Computed values

Task: estimate the rev-vdW-DF2 result for atomic nitrogen on Cu(110) (1.8 × 10¹⁴ N atoms/cm², lowest-energy position).
Answer: height of N above the clean surface's top atoms 0.54 Å, distance from N to the nearest Cu 1.97 Å and Bader charge of N -1.04 e

Q: What does rev-vdW-DF2 give for the Mo/Si-terminated tetragonal MoSi₂(110) surface with subsurface interstitial N (nitrogen overlayer of 5.6 atoms/nm² (3 per cell), most loosely bound atom at its most stable interstitial site within a depth of 2.15 Å, others left adsorbed) (remark: metastable, as a structure with another adatom moved lies lower)?
A: The height of N above the clean surface's top atoms is -0.08 Å, the distance from N to the nearest Si is 1.79 Å, the distance from N to the nearest Mo is 2.18 Å, the distance from N to the nearest other N of the layer is 2.61 Å and the Bader charge of N is -1.89 e.

Task: estimate the rev-vdW-DF2 result for subsurface interstitial N under the stepped Mo(321) surface (the most weakly bound atom of an adsorbed layer of 10.8 N atoms/nm² (6 per cell), with the others left on the surface, most stable site 2.15 to 4.3 Å deep) (remark: a whole plane shifted sideways, so it may depend on the slab's size).
Answer: height of N above the clean surface's top atoms -3.44 Å, distance from N to the nearest Mo 1.98 Å, distance from N to the nearest other N of the layer 4.62 Å and Bader charge of N -1.45 e